With rev-vdW-DF2, we obtain for an ordered monolayer of the phosphonic acid C6H6F9O3P (R-PO(OH)2 → RPO3H* + H*, R = 1H,1H,2H,2H-perfluorohexyl, H* on a surface anion) on clean Cu2O(111) surface (2.15 × 10¹⁴ molecules/cm², 2 per cell) (remark: this kind of calculation missed its lab check; such changes were mostly too negative; a non-stoichiometric surface may be more stable; a proton has passed between the heads, so the equation gives their average form; includes a rearrangement of the surface) a coating-induced vacuum level shift without band bending of -0.10 eV.

With LC-ωPBE-D3(BJ)/SMD//B3LYP-D4, we obtain for the aqueous cleavage of the Al-O bond of Al(OH)2(H2O)-OSi(OH)3 (a cluster model of a silicate of Al) by acetic acid (3 further explicit waters, etchant at 1 mol/L, a path on which the metal first binds the new group) (remark: this method missed its lab check; includes the metal's uptake of water; the metal may hold too few waters; forms with a further bridge, which can be much lower, were left out) a Gibbs energy ΔG of the post-reactive complex relative to the reactants at infinite separation (25 °C) of 3.9 kJ mol⁻¹.

Calculations on the reaction O-H* + Ru(tmm)(CO)3 → O-Ru(CO)3(tmm·H)* (Ru(tmm)(CO)3 = tricarbonyl(trimethylenemethane)ruthenium) on a-Si2N2O surface with 1.7 NH2 nm⁻², 3.4 OH nm⁻² and 3.4 NH nm⁻² (cell footprint 1.18 nm², gas pressure set to 10 Pa) with transition-state theory on ωB97M-V//r2SCAN+rVV10 (remark: r2SCAN+rVV10 missed its lab check on sticking probabilities; its edge-sharing tetrahedra may be unusually reactive; one patch of a glass that a learned potential made; the product can fall back, so it assumes a further step that takes 1 s; the slab has a lower form) yield a log10(r_net / s⁻¹) per site at 150 °C, competing reactions neglected of -7.9, a log10(r_net / s⁻¹) per site at 250 °C, competing reactions neglected of -9.0, a log10(r_net / s⁻¹) per site at 350 °C, competing reactions neglected of -9.8 and a log10(r_net / s⁻¹) per site at 450 °C, competing reactions neglected of -10.3.

With DFT-PBEsol, we obtain for Hf-substituted Al0.67Sc0.33N in the zinc blende structure, 12.5% of cation sites, charge-balanced by empty cation sites (4.17% of cation sites) (no applied stress, one SQS realization with cell contents Al24Sc16Hf6N48) (remark: not checked against measurements) an a-axis lattice constant of 4.618 Å.

With DFT (LDA), we obtain for Hf0.5Zr0.5O2:Er (Pca2₁, 6.25% cation-site substitution, 1.56% of O sites vacant for charge balance) ((001) film, 0% biaxial strain, one Hf15Zr15Er2O63 SQS) (remark: not checked against measurements) an a-axis lattice constant of 5.206 Å, a lattice parameter b of 5.011 Å and a cell parameter c of 5.041 Å.

Calculations on sulfur substituting for nitrogen (S_N) in boron nitride (#216) with DFT-HSE06 yield a shortest S–B bond length, q = +1 of 1.78 Å and a sulfur displacement from the lattice site in the +1 charge state of 0.00 Å.

With binary-encounter-Bethe (BEB) theory on Hartree-Fock orbitals with an ωB97M-V threshold, we obtain for gaseous Ga(C5Me5)Me (name: methyl(pentamethylcyclopentadienyl)gallium) (remark: not checked against measurements) a σ_max (total electron-impact ionization) of 30.3 Å² and an energy of the electron-impact ionisation cross-section maximum of 72 eV.

Calculations on Pd2YSi (#62) (structure relaxed with r2SCAN, axes chosen so that a > b > c) with LAK yield a ballistic-limit conductance per cross-sectional area, current crossing the (111) plane of 0.248 ×10¹⁵ S/m².

With DFT-r2SCAN, we obtain for an O atom (bonded to 1 In, 1 Ga and 1 Zn; 2.59 Å from the defect) at interstitial H (charge -1; as a hydroxyl; nearest metals Ga at 2.4 Å, In at 2.5 Å, Zn at 2.6 Å, In at 2.6 Å and Ga at 3.5 Å) in amorphous InGaZnO4 (cooled at 3 K/ps) (remark: such values missed their lab check; a learned potential made the glass; metals trap two of the electrons, and in HSE06 such forms are almost never as stable as charge +1; includes a lasting rearrangement of the glass) a ¹⁷O quadrupole coupling C_Q (eQV_zz/h) of 5.55 MHz and an EFG tensor asymmetry of 0.17.

Calculations on the reaction [C7H17NO2Si]H* + HfCl4 → [C7H17NO2Si]HfCl3* + HCl at a full inhibitor layer of (3-aminopropyl)triethoxysilane (bound by APTES + H* → SiC7H18NO2* + C2H6O; 1.4 per nm²), less one molecule per cell, on a-SiO2 with a surface OH coverage of 4.1 per nm² (cell footprint 1.45 nm², gas pressure set to 10 Pa) with transition-state theory on ωB97M-V//r2SCAN+rVV10 (remark: not checked against measurements; no saddle was found; one patch of a glass that a learned potential made; the products lie above the transition state; the slab has a lower form; with estimated vibrations) yield a log10(r_net / s⁻¹) per site at 150 °C, competing reactions neglected of -14.9, a log10(r_net / s⁻¹) per site at 250 °C, competing reactions neglected of -9.6 and a log10(r_net / s⁻¹) per site at 350 °C, competing reactions neglected of -6.0.

Calculations on SiI3 on Si-terminated tetragonal MoSi2(112) with 7.3 preadsorbed Si atoms/nm² (1.24 nm² of surface per periodic cell) with rev-vdW-DF2 (remark: the surface itself rearranges; the layer rearranges into a lower form than its reference; the search may have missed a lower arrangement of the layer) yield a shortest Si(adsorbate)–Si(surface) bond length of 2.36 Å and a longest I-Si bond length in the adsorbate of 2.50 Å.

Calculations on AlMe2(OiPr) adsorbed on β-Si3N4(0001) with 6.0 OH and 6.0 NH per nm² (associative (non-dissociative) adsorption at 0.67 nm⁻²) with r2SCAN+rVV10 (remark: the surface is metastable, as it has a lower form) yield a closest bonding distance of adsorbate Al to surface O of 1.91 Å, a minimum H-bond length, surface O-H···O (H···acceptor distance) of 1.68 Å, a largest change in Al–O bond distance upon adsorption of 0.125 Å, a largest change in C–O bond distance upon adsorption of 0.039 Å and a largest change in Al–C bond distance upon adsorption of 0.018 Å.

Calculations on tricarbonyl(1,3-cyclohexadiene)ruthenium adsorbed on bare Ru(0001) (1.01 nm² cell, gas at 10 Pa) with transition-state theory on r2SCAN+rVV10 yield a log10 θeq of the intact molecule at 250 °C, neglecting reactions of 0.0.

With B3LYP-D4/C-PCM, we obtain for the first transition state in the aqueous cleavage of the Ge-Te bond of GeH2(OH)-TeGeH3 (a cluster model of GeTe) by acid hydrolysis with H3O⁺ (3 further explicit waters, etchant at 1 mol/L, direct path with no adduct; at this point: 3 H transfers) an internuclear distance of the scissile Ge–Te bond to the leaving group of 2.643 Å and an imaginary frequency (absolute value) of 304 1/cm.

With harmonic transition-state theory on r2SCAN+rVV10//rev-vdW-DF2, we obtain for NbI* → Nb* + I* on Si-terminated NbSi2(10-12) (remark: the same calculation in rev-vdW-DF2 missed its lab check on barriers; the surface itself rearranges) a log10(k_rev/s⁻¹) at 300 °C, per site at unit coverages of 9.2.

With DFT-HSE06, we obtain for Bi on Si's site next to a vacancy of Si in diamond cubic Si (Fd-3m) (net spin 2 μB at charge +1 and 1 μB at charge 0) (remark: the spin is unsure; may be a broken-symmetry spin state; such values missed their lab check) a structural relaxation energy of the q = +1 state from the atomic positions of the q = 0 state of 0.07 eV, a Huang-Rhys parameter for charge state +1, from the relaxed geometry of charge state 0 of 4.6, a 1D effective phonon energy ħΩ, charge +1, +1/0 CCD of 16 meV, a structural relaxation energy of the q = 0 state from the atomic positions of the q = +1 state of 0.09 eV, a Huang-Rhys parameter for charge state 0, from the relaxed geometry of charge state +1 of 5.8 and a 1D effective phonon energy ħΩ, charge 0, +1/0 CCD of 16 meV.

With RPBE on r2SCAN+rVV10 geometries, we obtain for one hafnium atom on free-standing monolayer 1H-WS2 with oxygen in place of one sulfur of the upper face (remark: not checked against measurements) an activation energy for passing through the sheet from above, starting from the landing site of 4.08 eV and a bottom-to-top penetration barrier (Eb) from the as-landed adsorbed state of 2.76 eV.

Calculations on a Zn atom (bonded to 4 O; 3.44 Å from the defect) at an O vacancy (charge 0; the missing O was bonded to 2 In and 2 Zn; nearest metals In at 2.0 Å, Zn at 2.0 Å, Zn at 2.1 Å, In at 2.4 Å and Zn at 3.4 Å) in amorphous InZnO_x (In/Zn = 1/2) with DFT-r2SCAN (remark: such values missed their lab check; a learned potential made the glass; it may ionize in a larger cell) yield a ⁶⁷Zn quadrupole coupling constant (C_Q) of 16.8 MHz and an EFG tensor asymmetry of 0.83.

With ωB97M-V//ωB97X-D3(BJ), we obtain for the gas-phase DEA process e⁻ + Te(CF3) → Te + CF3⁻ (remark: not checked against measurements) a 0 K thermochemical threshold energy of 0.37 eV.

Calculations on a surface Rh atom (bonded to 9 Rh, and to Si of the adsorbate; 0.1 Å above the adsorbate-free surface's top heavy atom) beside reacted SiMeCl3 (split into CH3Cl2Si (on Rh) and Cl (on Rh)) on clean Rh(111) (surface concentration Γ = 1.01 nm⁻²) with r2SCAN+rVV10 (remark: other products may be lower) yield a smallest bond length d(Rh–Rh) of 2.64 Å, a length of the longest rhodium–rhodium bond of 2.72 Å and a surface–adsorbate Rh–Si bond length of 2.22 Å.

With transition-state theory on rev-vdW-DF2//r2SCAN+rVV10, we obtain for the reaction AcOH → OAc* + H* (by O-H scission, with further changes of bonds; AcOH = acetic acid) on clean C54-TiSi2(001) (cell footprint 1.57 nm², gas pressure set to 10 Pa) (remark: this method missed its lab check on sticking probabilities; assumes that the H is carried off; includes a rearrangement of the surface; its electronic state is in doubt; other bonds change too; the slab has a lower form) a log10(r_net / s⁻¹) per site at 150 °C, competing reactions neglected of 4.5, a log10(r_net / s⁻¹) per site at 250 °C, competing reactions neglected of 4.5, a log10(r_net / s⁻¹) per site at 350 °C, competing reactions neglected of 4.4 and a log10(r_net / s⁻¹) per site at 450 °C, competing reactions neglected of 4.4.

Calculations on magnesium in an interstitial position (Mg_i) in gallium arsenide with DD-RSH-CAM (remark: a lower state may be missing; spin-orbit coupling matters here, and is left out; a less sure level; may be too deep; this method missed its lab check) yield a double donor level (2+/+) above Ev of 1.48 eV and a double donor level (2+/+) below Ec of 0.09 eV.

Calculations on NO_ads → N_ads + O_ads on θ-CuAl2(001), Al-terminated with harmonic transition-state theory on optB88-vdW//rev-vdW-DF2 (remark: the same calculation in rev-vdW-DF2 missed its lab check on barriers; the saddle has no imaginary mode on a rigid slab; the surface itself rearranges) yield a log10 of the rate constant of the forward reaction in s⁻¹ at 200 °C of 12.3, a log10 of the rate constant of the forward reaction in s⁻¹ at 300 °C of 12.4, a log10 of the rate constant of the forward reaction in s⁻¹ at 400 °C of 12.5 and a log10(k_rev/s⁻¹) at 300 °C, per site at unit coverages of -20.2.

With r2SCAN+rVV10, we obtain for CF4 adsorbed on bare rutile-phase TiO2(110) (associative (non-dissociative) adsorption at 0.87 nm⁻²) a closest bonding distance of adsorbate F to surface Ti of 2.65 Å and a largest change in C–F bond distance upon adsorption of 0.019 Å.